First-principles data

At the DFT (r2SCAN) level, As1 B2 Mn5 (I4/mcm) shows an As 4p PDOS per atom integrated over occupied states of 3.8 and an occupied As 4p band center relative to the Fermi level of -5.27 eV.

According to r²SCAN+rVV10 shifted to the HSE06 gap, CsYZnCl6 (P312) has a long-wavelength index of refraction of 1.66, a high-frequency dielectric constant of 2.75, a n(589 nm) of 1.68, a Δn (long-wavelength limit) of 0.011, an optical anisotropy Δn (589 nm) of 0.013 and a Vd of 41.

At the r²SCAN+rVV10 level, Au1 Ba1 Pd1 Sb2 (P2₁/m) shows a Ba 5p PDOS per atom integrated over occupied states of 6.0, an occupied Ba 5p band center relative to the Fermi level of -13.55 eV, a Pd 4d PDOS per atom integrated over occupied states of 9.4, an occupied Pd 4d band center relative to the Fermi level of -3.39 eV, an Au 5d PDOS per atom integrated over occupied states of 9.7 and an occupied Au 5d band center relative to the Fermi level of -4.65 eV.

According to DFT (r2SCAN), Au2 In1 Pd1 (P4/mmm) (remark: metallic, and in good metals electrons carry most of the heat) has a κel at 300 K from the Wiedemann–Franz relation of 55 W/mK, a B/G ratio of 6.48, a longitudinal wave speed cL of 3.43 km/s, a S-wave velocity VS of 1.23 km/s, a vm of 1.39 km/s, a Debye characteristic temperature of 160 K and a theoretical minimum κL of 0.49 W/mK.

According to DFT (r2SCAN), Ni2Pt (Pnma) has a magnetic moment of 0.69 μB per atom.

At the DFT (r2SCAN) level, Ca2 Ge1 O1 Sr1 (P4/mmm) shows an electric field gradient Vzz at Sr of -6.32 ×10²¹ V/m², a ηQ(Sr) of 0.00, an unsigned quadrupole coupling constant (QCC) of Sr of 46.6 MHz, a highest NQR transition frequency for Sr of 7.77 MHz, an electric field gradient Vzz at Ca of -4.20 ×10²¹ V/m² and a ηQ(Ca) of 0.02.

According to DFT (r2SCAN), manganese silicon nitride (Pna2₁) has an average spin moment per Mn atom including induced moments of 4.77 μ_B.

According to r²SCAN+rVV10, Cl7 Dy2 Rb1 (Pnma) has a shear elastic modulus of 9.0 GPa, an E-modulus of 24.0 GPa, a transverse contraction ratio of 0.33, a ρ_calc of 4.01 g cm⁻³, an incompressibility K of 19.9 GPa and an A^U of 6.3.